DFT results

Compound & Case & Functional & Remark & Result \\
\hline
Si(CH$_{3}$)$_{3}$(OC(CF$_{3}$)(CHC(CF$_{3}$)(O)))* dissociation to CH$_{3}$* + Si(CH$_{3}$)$_{2}$(OC(CF$_{3}$)(CHC(CF$_{3}$)(O)))* on the (111) facet of iridium & - & rev-vdW-DF2 & this method missed its lab check & activation barrier from the adsorbed reactant 0.99 eV; energy of the transition state relative to the gas-phase reactant -1.09 eV \\
Cu–O bond cleavage in adsorbed CuO on Cu(111), leaving Cu* and O* & - & r2SCAN+rVV10//rev-vdW-DF2 & the same calculation in rev-vdW-DF2 missed its lab check; the saddle has no imaginary mode on a rigid slab & activation barrier from the adsorbed reactant 0.13 eV \\
loss of one H atom from adsorbed CH$_{3}$CH to the surface, forming CH$_{3}$C* and H*, on Si-terminated CoSi$_{2}$(111) & - & r2SCAN+rVV10//rev-vdW-DF2 & the same calculation in rev-vdW-DF2 missed its lab check & activation barrier from the adsorbed reactant 1.37 eV \\
the reaction CH3NH2* → CH3NH* + H* on Ru/Si-terminated CsCl-type RuSi(110) & - & r2SCAN+rVV10//rev-vdW-DF2 & the same calculation in rev-vdW-DF2 missed its lab check & activation barrier from the adsorbed reactant 1.48 eV; energy of the transition state relative to the gas-phase reactant 0.20 eV \\
loss of one Cl atom from adsorbed Al(CH$_{3}$)$_{3}$Cl to the surface, forming Al(CH$_{3}$)$_{3}$* and Cl*, on Al-terminated Al$_{3}$Ti(110) & - & optB88-vdW//rev-vdW-DF2 & the same calculation in rev-vdW-DF2 missed its lab check; only an estimate, as no saddle converged & activation barrier from the adsorbed reactant 0.25 eV \\
elementary step CH$_{3}$C(CH$_{2}$)(CH$_{3}$)N* + * → CH$_{3}$C(CH$_{2}$)CH$_{3}$* + N* on tetragonal MoSi$_{2}$(112) with Si termination & - & rev-vdW-DF2 & this method missed its lab check; the surface itself rearranges & activation barrier from the adsorbed reactant 0.80 eV \\
the reaction Ta((CH3)3CN)(NH3)* → Ta((CH3)3CN)* + NH3* on N-terminated ε-TaN(10-11) & - & rev-vdW-DF2 & this method missed its lab check; the barrier may be too low, as DFT didn't follow the whole path & activation barrier from the adsorbed reactant 0.69 eV \\
reaction Rh(EtCp)(cod)* → Rh(cod)* + (EtCp)* on Rh(211) & cod: 1,5-cyclooctadiene & RPBE//rev-vdW-DF2 & the barrier may be far too high, as the path may not begin at the reactant's lowest pose; the reactant is unbound in this method, so this means little & activation barrier from the adsorbed reactant 0.39 eV \\
CH$_{3}$C(CH)(CH$_{3}$)NH$_{2}$(a) → CH$_{3}$C(C)(CH$_{3}$)NH$_{2}$(a) + H(a) on the Mo(110) facet & - & RPBE//rev-vdW-DF2 & - & activation barrier from the adsorbed reactant 0.40 eV \\
the reaction Ti(N(CH3)2)4* → Ti(CH3NCH2)(N(CH3)2)3* + H* on Si-terminated C49-TiSi2(021) (axes a < c < b) & - & rev-vdW-DF2 & this method missed its lab check & activation barrier from the adsorbed reactant 1.01 eV; energy of the transition state relative to the gas-phase reactant -0.75 eV \\
elementary step WO$_{2}$Cl$_{2}$* + * → WO$_{2}$Cl* + Cl* on tetragonal WSi$_{2}$(112) with Si termination & - & rev-vdW-DF2 & this method missed its lab check; it probably has a faster way to split & activation barrier from the adsorbed reactant 0.76 eV; energy of the transition state relative to the gas-phase reactant -2.18 eV \\
loss of one H atom from adsorbed CH$_{3}$NH to the surface, forming CH$_{2}$NH* and H*, on Al-terminated RuAl(100) & - & rev-vdW-DF2 & this method missed its lab check & activation barrier from the adsorbed reactant 1.33 eV \\
elementary step cyclo[C(C(C)(CH$_{3}$))CHCHC(CO)CHCH]* -> cyclo[C(C(C)(CH$_{3}$))CHCHC(C)CHCH]* + O* on the Ru(10$\bar{1}$1) surface & - & optB88-vdW//rev-vdW-DF2 & the same calculation in rev-vdW-DF2 missed its lab check & activation barrier from the adsorbed reactant 1.01 eV \\
elementary step COH* → OH* + C* on CoAl(110) with mixed Al/Co termination & - & r2SCAN+rVV10//rev-vdW-DF2 & the same calculation in rev-vdW-DF2 missed its lab check; the slab's lower magnetic state isn't used & activation barrier from the adsorbed reactant 1.10 eV \\
AlF$_{3}$(a) → AlF$_{2}$(a) + F(a) on IrAl(110)-Al/Ir & - & rev-vdW-DF2 & this method missed its lab check & activation barrier from the adsorbed reactant 0.78 eV; energy of the transition state relative to the gas-phase reactant -1.42 eV \\
reaction Mo((CH3)3CN)2(HN(CH3)2)(NH2)* → Mo((CH3)3CN)2(NH2)* + HN(CH3)2* on Mo/N-terminated β-Mo2N(001) & - & RPBE//rev-vdW-DF2 & the program warned about an electronic state; the barrier may be too low, as DFT didn't follow the whole path & activation barrier from the adsorbed reactant 0.44 eV \\
reaction SiOCH$_{3}$(a) → CH$_{3}$O(a) + Si(a) on TaSi$_{2}$(10$\bar{1}$2) (Si termination) & - & RPBE//rev-vdW-DF2 & - & activation barrier from the adsorbed reactant 0.97 eV \\
SiClI$_{2}$(ads) → SiI$_{2}$(ads) + Cl(ads) on TiSi(210) (Si termination, b < c < a setting) & - & RPBE//rev-vdW-DF2 & only an estimate, as no saddle converged & activation barrier from the adsorbed reactant 0.22 eV \\
SiH$_{3}$SiHSiH$_{3}$* → SiH$_{3}$SiH* + SiH$_{3}$* on Si-terminated NiSi$_{2}$(111) & - & r2SCAN+rVV10//rev-vdW-DF2 & the same calculation in rev-vdW-DF2 missed its lab check & activation barrier from the adsorbed reactant 0.56 eV \\
reaction Al(N(CH3)2)I* → AlI* + N(CH3)2* on Al-terminated θ-CuAl2(001) & - & optB88-vdW//rev-vdW-DF2 & the same calculation in rev-vdW-DF2 missed its lab check & activation barrier from the adsorbed reactant 1.04 eV \\
reaction Ta(CH3NCH2)(N(CH3)2)4* → Ta(N(CH3)2)4* + CH3NCH2* on Al-terminated Al3Ta(110) & - & r2SCAN+rVV10//rev-vdW-DF2 & the same calculation in rev-vdW-DF2 missed its lab check & activation barrier from the adsorbed reactant 1.06 eV \\
SiCl$_{3}$I* ⟶ SiCl$_{2}$I* + Cl* at the Si-terminated (011) facet of RhSi (MnP structure type, lattice constants b < a < c) & - & rev-vdW-DF2 & this method missed its lab check; further bonds break past the saddle & activation barrier from the adsorbed reactant 0.28 eV; energy of the transition state relative to the gas-phase reactant -0.40 eV \\
BN(a) → B(a) + N(a) dissociation step on the Al/Rh-terminated RhAl(110) facet & - & rev-vdW-DF2 & this method missed its lab check & activation barrier from the adsorbed reactant 1.79 eV \\
the reaction CH2OH* → CHOH* + H* on Si-terminated NbSi2(10-12) & - & optB88-vdW//rev-vdW-DF2 & the same calculation in rev-vdW-DF2 missed its lab check & activation barrier from the adsorbed reactant 1.20 eV \\
reaction N2* → 2 N* on N/Ti-terminated TiN(100) & - & optB88-vdW//rev-vdW-DF2 & the same calculation in rev-vdW-DF2 missed its lab check; a much lower path may exist & activation barrier from the adsorbed reactant 3.60 eV; energy of the transition state relative to the gas-phase reactant 3.08 eV \\
conversion of Mo(CH$_{3}$C(CH$_{2}$)(CH$_{3}$)N) to Mo plus CH$_{3}$C(CH$_{2}$)(CH$_{3}$)N (all adsorbed) on a Mo$_{3}$Si(110) slab terminated by Si atoms & - & optB88-vdW//rev-vdW-DF2 & the same calculation in rev-vdW-DF2 missed its lab check; the saddle has no imaginary mode on a rigid slab; an earlier saddle may be higher & activation barrier from the adsorbed reactant 0.72 eV \\
the reaction Al(Me-amd)* → Al* + Me-amd* on Al/Sc-terminated Al3Sc(111) & Me-amd: N,N'-dimethylacetamidinate & RPBE//rev-vdW-DF2 & - & activation barrier from the adsorbed reactant 0.81 eV \\
AlBrI$_{2}$(ads) → AlI$_{2}$(ads) + Br(ads) on Al-terminated γ-TiAl(110) & - & r2SCAN+rVV10//rev-vdW-DF2 & the same calculation in rev-vdW-DF2 missed its lab check; the slab's lower magnetic state isn't used & activation barrier from the adsorbed reactant 0.09 eV; energy of the transition state relative to the gas-phase reactant -2.27 eV \\
HCHO* ⟶ CH$_{2}$* + O* at the Si-terminated (011) facet of PtSi (lattice constants b < a < c) & - & RPBE//rev-vdW-DF2 & - & activation barrier from the adsorbed reactant 1.08 eV; energy of the transition state relative to the gas-phase reactant -0.44 eV \\
CHCHCH* → C$_{2}$H$_{2}$* + CH* on Si-terminated IrSi(011) (b < a < c) & - & rev-vdW-DF2 & this method missed its lab check & activation barrier from the adsorbed reactant 1.81 eV \\
dissociation step *SiCl$_{2}$N(CH$_{3}$)$_{2}$ → *N(CH$_{3}$)$_{2}$ + *SiCl$_{2}$ on the (100) facet of CoSi terminated by both Co and Si & - & r2SCAN+rVV10//rev-vdW-DF2 & the same calculation in rev-vdW-DF2 missed its lab check; the slab's lower magnetic state isn't used & activation barrier from the adsorbed reactant 0.92 eV \\
the reaction SiCl3F* → SiCl2F* + Cl* on Si-terminated Mo5Si3(110) & - & r2SCAN+rVV10//rev-vdW-DF2 & the same calculation in rev-vdW-DF2 missed its lab check & activation barrier from the adsorbed reactant 0.68 eV; energy of the transition state relative to the gas-phase reactant 0.27 eV \\